First-principles data

At the hybrid DFT (HSE06) level, Pt in an interstitial position in theta-Al$_2$O$_3$ (in the energetically most favorable arrangement on its migration route) (remark: a rival form or path lies close; not checked against measurements) shows a relaxation volume (charge state +2, electron reservoir at the VBM) of 24.3 Å^3 and a relaxation volume of the defect with charge +2, electron chemical potential at the CBM of 38.8 Å^3.